formula  space group  case  functional  highest spin magnetic moment among all atomic sites [μ_B]  measured
NiS$_{2}$ (nickel sulfide)  Pa$\bar{3}$  on the lattice of AgS2  LAK  1.567  unstrained NiS2 (phase not stated): ordered moment = 1.17 μB (for Ni, composite of two coexisting orderings, below weak-ferromagnetic Curie point, non-unique structure model, neutron diffraction)